- α-cristobalite SiO2(101) with 4.9 single silanols per nm², Hf atom (in C4H14HfN3; bonded to 3 N, and to 2 O of the surface) of the adsorbed product of the step O-Hf(C5H5)(NMe2)2* + NH3 → O-Hf(NH2)(NMe2)2* + CpH (earlier: HfCp(NMe2)3 binds at O-H and loses NMe2 as HNMe2), coverage 0.61 per nm²: PBEsol ΔSCF on r2SCAN+rVV10 geometries (remark: its lab check passed, but had no case like this; its calibration, in a metal, may not carry over; the product may have lower forms; less sure for a transition metal in a compound) BE(Hf 4f7/2) relative to E_vac of the surface prior to adsorption (single-line experimental calibration) 20.77 eV
- m-HfO2, La_Hf, charge +1, spin 1, about C1 symmetry, nucleus: Hf with 7 O at 2.02 to 2.29 Å, 3.92 Å from the atom with the most spin: r2SCAN on HSE06 geometries (remark: a lower, rearranged state exists) atomic spin population (Voronoi partitioning) 0.004 electrons
- clean Ru(0001) slab versus a β-Si3N4(0001) slab with mixed termination (6.0 OH + 6.0 NH per nm²), initial uptake of bis(ethylcyclopentadienyl)ruthenium after the inhibitor acetic acid (100 Pa; a full layer wherever it stays), 10 Pa precursor partial pressure: transition-state theory on optB88-vdW//r2SCAN+rVV10 (no better than guessing on published processes) (remark: r2SCAN+rVV10 missed its lab check on sticking probabilities; first steps on ideal surfaces, not a film's selectivity; the slab has a lower form; this approach missed its lab check on selectivity; uptake on Ru(0001) is rough) base-10 logarithm of the Ru(0001)-to-hydroxylated-Si3N4 uptake rate ratio at 150 °C -23.1, base-10 logarithm of the Ru(0001)-to-hydroxylated-Si3N4 uptake rate ratio at 250 °C -20.0, base-10 logarithm of the Ru(0001)-to-hydroxylated-Si3N4 uptake rate ratio at 350 °C -17.8
- BN (space group F-43m), Zn on B's site, charge +1, 2 unpaired electrons, no free-carrier scattering, 1e20 defects/cm³: HSE06 (partly with r2SCAN force constants) + T-matrix and Boltzmann transport (remark: the same calculation in r2SCAN missed its lab check on dopants that give free carriers; the defect's scattering is probably a little low; leaves out scattering by the defect's spin or reorientation; rough, as its spin state depends on the k-points) κ_lat at room temperature with boundary scattering (L = 20 nm) 56.0 W/(m·K), κ_lat at room temperature with boundary scattering (L = 100 nm) 130 W/(m·K), κ_lat at room temperature with boundary scattering (L = 1000 nm) 214 W/(m·K)
- the reaction CH3N* → CH2N* + H* on Al/Sc-terminated Al3Sc(111): RPBE//rev-vdW-DF2 (remark: not checked against measurements) reaction energy with each species adsorbed separately 0.72 eV
- β-Ga2O3 (space group C2/m), Ni on Ga's site, octahedral Ga site, charge -1, 2 unpaired electrons: HSE nearest-neighbor Ni–O distance 2.01 angstrom, radial force constant of the shortest Ni–O pair 4.7 eV/Å², Ni–O distance (2nd to 3rd nearest O atoms) 2.04 angstrom, Ni–O stretching force constant for the 2nd to 3rd nearest O atoms 4.1 eV/Å², Ni–O distance (4th nearest O atom) 2.07 angstrom, Ni–O stretching force constant for the 4th nearest O atom 3.0 eV/Å²
- clean Cu(111) single-crystal surface, ordered monolayer of the alcohol C4H10O (R-OH → RO* + ½ H2, R = butyl), areal density 3.64 nm⁻², 1-molecule supercell: rev-vdW-DF2 number of gauche torsions along the tails, Ng 0 per cell, average number of bonds to the surface 3 per molecule, avg. bond length, adsorbate O to substrate Cu 2.04 angstrom
- Mo atom dissolved interstitially in amorphous La2O3, mean over the most stable site of each cell: r2SCAN+rVV10 on r2SCAN geometries (remark: not checked against measurements; a learned potential made the glass) (6+/5+) CTL above the VBM 1.50 eV, (5+/4+) CTL above the VBM 1.93 eV, (4+/3+) CTL above the VBM 2.24 eV
- gaseous BCl3(OMe2), name: trichloro(dimethyl ether)boron: CCSD(T)//ωB97X-D3(BJ) (remark: not checked against measurements) ionization energy without geometry relaxation 10.53 eV, adiabatic IP 9.96 eV, adiabatic electron affinity EA_ad (anion fragments into a weakly bound complex) 1.75 eV
- diamond cubic Si (space group Fd-3m), Se on Si's site next to Se on Si's site, net spin 0 μB at charge +2 and 1 μB at charge +1: HSE (2+/+) CTL above the VBM 0.76 eV, (2+/+) CTL below the CBM 0.38 eV
- wurtzite-structure GaN with 25% of its cation sites occupied by Y, stress-free, one Ga36Y12N48 SQS, most favourable unconstrained ferroelectric reversal path identified in a cell of 48 f.u.: HSE06 on r2SCAN+rVV10 geometries theoretical VBM–CBM gap (at the transition state) 2.7 eV
- baddeleyite-type (P21/c) Hf0.5Zr0.5O2 with 6.25% of O sites left empty and no charge compensation of the vacancies, fully relaxed, single Hf16Zr16O60 SQS: r2SCAN+rVV10 (remark: not checked against measurements) shortest cell edge in the pseudocubic setting 5.089 angstrom, pseudocubic lattice parameter bpc, with apc ≤ bpc ≤ cpc 5.218 angstrom, long-axis lattice parameter of the pseudocubic cell 5.221 angstrom
- CH2C(CH)CH2* on Al-terminated θ-CuAl2(001): rev-vdW-DF2 (remark: the surface itself rearranges) minimum adsorbate–surface C–Al distance 2.04 angstrom, longest C-H bond length in the adsorbate 1.11 angstrom, max. C-C bond length (adsorbate) 1.46 angstrom
- cubic Mo (space group Im-3m), free-standing (111) nanofilm (thickness 1.82 nm), 20-layer slab: r²SCAN separation of atomic planes 1 and 2 from the top after relaxation 0.728 angstrom, separation of atomic planes 2 and 3 from the top after relaxation 0.702 angstrom, separation of atomic planes 3 and 4 from the top after relaxation 1.025 angstrom
- gas-phase reaction MgH2 + H2O → MgH(OH) + H2: r2SCAN-D4//PBE0-D3(BJ) (remark: not checked against measurements) enthalpy change of the reaction at 298 K -112.7 kJ/mol
- interstitial N at the Σ7 (321)[-111] symmetric tilt grain boundary in CsCl-type NiAl, solute coverage of one atom per 0.92 nm²: GGA-PBEsol (remark: not checked against measurements) interstitial segregation energy from bulk NiAl at the lowest-energy segregation site (negative if exothermic) -1.09 eV
- CF2O(ads) on Rh(111): rev-vdW-DF2 (remark: this method missed its lab check) adsorption energy E_ads (negative = bound) -0.57 eV, E_form using H2O, CH4, HF and H2 gases as references 2.19 eV
- cubic Sc2O3, As_i: HSE (remark: a lower state may be missing; the host's gap may be too narrow; this method missed its lab check) (3+/+) CTL above the VBM 2.84 eV, (3+/+) CTL below the CBM 2.87 eV
- a-InGaZnO4 (cooling rate 270 K/ps), O atom (bonded to 1 In and 2 Ga; 3.48 Å from the defect) at interstitial H (charge -1; as a hydroxyl; nearest metals Zn at 2.4 Å, Ga at 2.4 Å, Ga at 2.5 Å, In at 2.7 Å and Zn at 2.7 Å): LAK on r2SCAN geometries (remark: such values missed their lab check; a learned potential made the glass; the structure isn't a minimum in HSE06; it may ionize in a larger cell; metals trap two of the electrons, and in HSE06 such forms are almost never as stable as charge +1) electric quadrupole coupling constant C_Q of the O-17 nucleus 5.22 MHz
- hexagonal MoP (space group P-6m2), free-standing (0001) nanofilm (thickness 0.8 nm), thickness 5 atomic layers, two Mo-terminated surfaces, plus an ordered top-side O adlayer, areal density 5.5 at./nm², T = 300 K, I ∥ [11-20]: RPBE on rescaled r2SCAN geometries (remark: not checked against measurements) ballistic conductance per unit width at E − EF = -0.2 eV 7.58 G₀/nm, ballistic conductance per unit width at E − EF = -0.1 eV 7.14 G₀/nm, ballistic conductance per unit width at E − EF = +0.1 eV 4.88 G₀/nm, ballistic conductance per unit width at E − EF = +0.2 eV 4.40 G₀/nm
- reaction RuO(tmm)* → Ru(tmm)* + O* on Ru(10-15), tmm: trimethylenemethane: harmonic transition-state theory on RPBE//rev-vdW-DF2 log10 k_fwd (s⁻¹) at 200 °C 5.7, log10 k_fwd (s⁻¹) at 300 °C 7.0, log10 k_fwd (s⁻¹) at 400 °C 7.9, log10 of the reverse rate constant in s⁻¹ at 300 °C, per site at unit coverages 4.6
- clean Al(111) surface after uptake of 14.5 N atoms/nm², removal of one surface atom as Al(g), A = 0.83 nm² per surface cell: r2SCAN+rVV10 (remark: not checked against measurements; a rebuilt layer, which a real surface needn't reach; an upper bound) removal energy at the easiest site found, with any ligands taken from the surface 4.83 eV
- COOH adsorbed on Ir(111) precovered with 11.6 F per nm², 1.03 nm² cell: rev-vdW-DF2 Bader net charge Q_ads 0.03 e, work function shift upon adsorption -0.25 eV, upper end of the adsorbate's harmonic vibrational spectrum 3142 cm-1
- Li on Ta's site in amorphous Ta50Si20N30, mean over sites: r²SCAN (remark: not checked against measurements; a learned potential made the glass; some hops end in hardly any well; only 2 sites gave a value; sites were chosen for an easy hop of the host's atom) vacancy exchange barrier with a neighboring Ta vacancy 0.28 eV, relative activation energy for vacancy hopping vs Ta (barrier difference less binding) -1.53 eV
- reaction Ti(CH3CH(CH3)O)4(NH)* → Ti(CH3CH(CH3)O)3(NH)* + CH3CH(CH3)O* on N/Ti-terminated TiN(100): rev-vdW-DF2 (remark: this method puts whole depositions too far uphill) reaction energy with each species adsorbed separately 0.04 eV
- SiH2(CH3)2 adsorbed on Co(0001): detailed balance with unit sticking on rev-vdW-DF2 (remark: this method missed its lab check on binding energies; some starts fell apart, so it may be short-lived) common logarithm of the desorption rate coefficient k_des in s⁻¹ at 200 °C 12.3, common logarithm of the desorption rate coefficient k_des in s⁻¹ at 300 °C 12.6, common logarithm of the desorption rate coefficient k_des in s⁻¹ at 400 °C 12.9
- hexagonal Os2B3 (space group P6_3/mmc), r2SCAN lattice parameters and atomic positions: r2SCAN + SOC Sharvin conductance per unit area through the (0001) plane 0.253 ×10¹⁵ S/m², Sharvin conductance per unit area through the (10-10) plane 0.479 ×10¹⁵ S/m², Sharvin conductance per unit area through the (11-20) plane 0.514 ×10¹⁵ S/m², Sharvin conductance per unit area through the (10-11) plane 0.479 ×10¹⁵ S/m²
- oxidation of the Ge–Si bond in Ge(OSiH3)2(SiH3)-SiH3 (a cluster model of native-oxide-covered SiGe) by aqueous H2O2, 3 additional explicit water molecules, 1 M etchant, stepwise oxidation: PBE0-D3(BJ)/SMD//B3LYP-D4 (remark: this method missed its lab check) complexation free energy at 25 °C (reactant complex minus separated reactants) 22.2 kJ/mol, Gibbs energy of the first transition state relative to the separated reactants (Si-O forms, Ge-Si breaks and H transfer, 25 °C) 90.2 kJ/mol, ΔG(intermediate) vs. separated reactants (bond broken, site left vacant, 25 °C) 61.1 kJ/mol, Gibbs energy of the second transition state relative to the separated reactants (Ge-O forms, O-O breaks and 2 H transfers, 25 °C) 88.1 kJ/mol, Gibbs free energy change from the separated reactants to the product complex at 25 °C -410.1 kJ/mol
- amorphous Si3N4 with 4.3 NH2 and 4.3 NH per nm²: HSE06//r2SCAN+rVV10 (remark: one small patch, and a learned potential made the glass; the surface is metastable, as it has a lower form; a thin slab's edges, which may be those of its other face) E_VBM − E_vac -5.12 eV
- amorphous phase of In-Ga-Zn-O with 2:2:1 cation stoichiometry, O atom (bonded to 2 In and 2 Ga; 3.56 Å from the defect) at interstitial H (charge +1; as a hydroxyl; nearest metals Ga at 2.4 Å, Zn at 2.5 Å, Ga at 2.5 Å, Ga at 2.8 Å and In at 2.9 Å): HSE06 on r2SCAN geometries (remark: such values missed their lab check; a learned potential made the glass; includes a lasting rearrangement of the glass) electric quadrupole coupling constant C_Q of the O-17 nucleus -2.13 MHz
- Cl atom transfer from adsorbed AlCl2F to the Al-terminated Al3Ta(110) surface, leaving AlClF*: optB88-vdW//rev-vdW-DF2 (remark: the same calculation in rev-vdW-DF2 missed its lab check) Ea from the adsorbed reactant 0.63 eV, Ea,app (from the gas-phase reactant) -1.76 eV
- reactant complex of the gas-phase reaction Si(CH3)2(N(CH3)2)2 + Si(O)(OSiH3)2 → Si(CH3)2(N(CH3)2)(OSi(OSiH3)2(N(CH3)2)), singlet; second reactant: a molecular model of a silanone, which is an Si=O; surface modeled: silica: PW6B95-D3(BJ)//ωB97X-D3(BJ) (remark: not checked against measurements) 298 K enthalpy referenced to the isolated reactants -182.6 kJ/mol